Computed values

According to PBEsol+DMFT, a Co substitutional on Mn (11-fold site) in Mn5FeGe3 (P6_3/mcm, No. 193) (1 in 20) has a long-time d-shell moment in the paramagnet (maximum over sites) of 2.322 μ_B and an instantaneous d-shell moment (maximum over sites) of 2.837 μ_B.

According to r2SCAN, Ge substituting for C in Hf6C (P-31m) (1 in 4) has a lattice parameter along the a axis of 5.626 Å, a lattice parameter c of 5.302 Å, an average nearest-neighbor distance at the 6-coordinate dopant site of 2.552 Å and an atomic volume change ΔΩ/Ω0 of 2.935 %.